r²SCAN run on SnMgAg2S4 (P-42m, #111), self-trapped hole (STH) (remark: no self-trapped carrier was found) finished: polaron self-trapping energy = 0.00 eV
r²SCAN run on β-CaP2O6 (001), outermost layer O, subsurface PO2 and O finished: energy of filled surface states above the top of the valence band = 1.28 eV, azimuthally averaged tensile surface stress = 0.5 N/m
r2SCAN with HSE06 band edges run on ZnCdS2 (Pna21, #33), Cd vacancy (V(Cd)), at the chemical potential limit most favorable to the defect (remark: further charges may be stable) finished: formation energy with the Fermi level at midgap = 1.79 eV
r2SCAN with HSE06 band edges run on Al2(CN2)3 (R-3c), Mg on Al's site (remark: further charges may be stable) finished: no. of unpaired e⁻ (charge 0) = 1, no. of unpaired e⁻ (charge -1) = 0.00
r²SCAN run on Ti2BaF10 (C2/c, #15), excess electron self-trapped as a small polaron finished: polaron self-trapping energy = 1.13 eV, energy level below the conduction band minimum = 2.46 eV, lattice distortion energy = 1.33 eV, barrier height for site-to-site hopping = 0.31 eV
r²SCAN run on KO3 (110) (I4/mcm, #140), outermost layer a half layer of K, subsurface O, from the bulk band edges finished: electron affinity = 2.61 eV
r2SCAN+rVV10 run on InCd2AgS4 (001) (I-42m, #121), outermost layer a half layer of Cd, subsurface 2 S, from the bulk band edges finished: E_vac − E_VBM = 5.57 eV
r2SCAN+rVV10 run on C8H8DyNO9 (101) (P-1, #2), outermost layer O, subsurface O and H (remark: 4f levels left out) finished: azimuthally averaged tensile surface stress = 0.2 N/m
r²SCAN run on LaCu2 (P6/mmm), (10-10) surface, ending in Cu over La finished: azimuthally averaged tensile surface stress = 0.7 N/m
r2SCAN+rVV10 run on Pb0.633Ag0.367Se (Fm-3m, #225), chemically disordered alloy finished: average volume per atom = 25.4 Å^3/atom
r2SCAN+rVV10 run on SnCdSb2 (101) (I-42d, #122), outermost layer Sb, subsurface Cd, Sb and Sn finished: work function = 4.37 eV
r2SCAN with HSE06 band edges run on TaZnO3F (P-1, #2), O-on-F antisite (O(F)) (remark: further charges may be stable) finished: ZPL (e⁻ capture at q = 0) = 4.35 eV, relaxation energy for electron capture in charge state 0 = 1.50 eV, average phonon energy for electron capture in charge state 0 = 45 meV, lower-bound Huang-Rhys factor for capture of an electron by the defect with charge 0 = 33.4, configuration-coordinate crossing-point barrier for electron capture by the 0 charge state = 1.35 eV, peak emission energy Eem for electron capture at charge 0 (if radiative) = 2.85 eV
r2SCAN with HSE06 band edges run on DyRbO2 (R-3m, #166), Rb vacancy (V(Rb)) (remark: further charges may be stable) finished: full width at half maximum of the emission band at room temperature for electron capture at charge 0 = 0.57 eV
r²SCAN run on ε-TaN (P-62m, #189), dilute Al impurity (remark: it replaces Ta; with a chemical potential of -1.69 eV for the replaced atom) finished: solution enthalpy referenced to the pure solute element = -0.09 eV
r²SCAN run on tetragonal LaOF (001) (P4/nmm, #129), outermost layer a half layer of F, subsurface La finished: surface energy = 0.88 J m⁻²
r²SCAN run on Sr5BiNi2O10 (I4/mmm), (101) surface, ending in Sr over O finished: work function = 4.22 eV
r2SCAN with HSE06 band edges run on Nb3Sb2Te5 (I-43m, #217), Te vacancy (V(Te)), 8c lattice site at (0.34, 0.34, 0.34) in reduced coordinates finished: (+1/+2) level relative to the valence band maximum = 0.22 eV, (+1/+2) level's depth below the conduction band minimum = 1.03 eV, (0/+1) level relative to the valence band maximum = 0.57 eV, (0/+1) level's depth below the conduction band minimum = 0.68 eV, (−1/0) level relative to the valence band maximum = 0.86 eV, (−1/0) level's depth below the conduction band minimum = 0.39 eV
HSE06 on a learned potential's paths run on CsErS2 (P63/mmc), Cs migration by the vacancy mechanism, charge: 1, path: the easiest finished: migration barrier Em = 0.48 eV
r2SCAN with HSE06 band edges run on MgCuP (Pnma), P vacancy, in the growth that favours it most finished: E_form at the VBM (q = +1) = 2.06 eV, E_form at the VBM (q = 0) = 2.52 eV
r2SCAN+rVV10 run on In2AgAsSe2 (103) (I-4m2, #119), outermost layer a half layer of AsSe2, subsurface AgIn2 finished: work function = 4.63 eV
r2SCAN+rVV10 with HSE06 band edges run on AlInAg2Se4 (I-4, #82), N incorporated on the Se sublattice (N(Se)), at the chemical potential limit most favorable to the defect finished: E_form at the VBM (q = +1) = 3.91 eV, E_form at the VBM (q = 0) = 3.24 eV, E_form at the VBM (q = -1) = 3.70 eV
r2SCAN+rVV10 run on C14H14Cl2N4Pb (102) (P2/c, #13), outermost layer H, subsurface H and CH2Cl, from the bulk band edges finished: electron affinity = 3.58 eV
r2SCAN with HSE06 band edges run on β-Si3N4 (P63/m), Se on N's site, site 2c at 1/3 2/3 0.25 (remark: further charges may be stable) finished: zero-phonon line for hole capture in charge state -1 = 3.69 eV, relaxation energy for hole capture in charge state -1 = 1.12 eV, ⟨ħω⟩ (h⁺ capture, initial q = -1) = 72 meV, Huang–Rhys factor S (lower bound, hole capture, q = -1) = 15.5, classical nonradiative hole-trapping barrier (defect charge -1 before capture) = 1.47 eV, free-to-bound emission peak (radiative hole capture, initial q = -1) = 2.57 eV
r2SCAN with HSE06 band edges run on orthorhombic Ti3Bi4O12 (Aea2, #41), O vacancy (V(O)), 8b lattice site, (x, y, z) = (0.06, 0.18, 0.44), growth limit where this defect forms most easily (remark: further charges may be stable; By its imaginary polar vibration the perfect crystal would distort at 0 K, and these numbers are for the undistorted form) finished: formation energy with the Fermi level at midgap = 0.60 eV
r2SCAN+rVV10 with HSE06 band edges run on ZrHf3S8 (R-3m, #166), Cl incorporated on the S sublattice (Cl(S)), 6c lattice site at (0, 0, 0.25) in reduced coordinates finished: (0/+1) level relative to the valence band maximum = 1.68 eV, (0/+1) level's depth below the conduction band minimum = 0.02 eV
r²SCAN run on Cu0.25Ag0.75GaS2 (I-42d, #122), chemically disordered alloy finished: average volume per atom = 20.8 Å^3/atom
r²SCAN run on beta-FeSi2, neutral Si vacancy (V(Si)), Wyckoff site 16g, x = 0.13, y = 0.23, z = 0.45, silicon-rich environment finished: unrelaxed formation energy E_f = 3.31 eV, total magnetic moment change ΔM = 0.0 μ_B
r²SCAN run on wurtzite ZnO, Si-N pair (Si(Zn)–N(O)) finished: energy of the lowest-lying structure found with net charge +1 and pair distance 3.23 Å, referenced to the closest pair = 0.76 eV, energy of the lowest-lying structure found with net charge +1 and pair distance 3.79 Å, referenced to the closest pair = 0.76 eV, energy of the lowest-lying structure found with net charge +1 and pair distance 4.57 Å, referenced to the closest pair = 0.82 eV
r²SCAN run on γ-TaON (010), outermost layer TaON, subsurface TaON finished: surface energy = 1.19 J m⁻²
r²SCAN run on tetragonal Ta5Si3, dilute Sc impurity (remark: it replaces Ta) finished: ΔH_sol at saturation = -0.07 eV, change in volume on solute incorporation = 3.4 Å³ per solute atom
HSE06 run on SnGa2O4 (100) (Ama2, #40), outermost layer a half layer of SnO, subsurface O, from the bulk band edges finished: E_vac − E_VBM = 7.18 eV
r²SCAN run on Zn2Cu2Ca3As4 (0001) (P-3m1, #164), outermost layer Zn, subsurface As, from the bulk band edges finished: electron affinity = 3.55 eV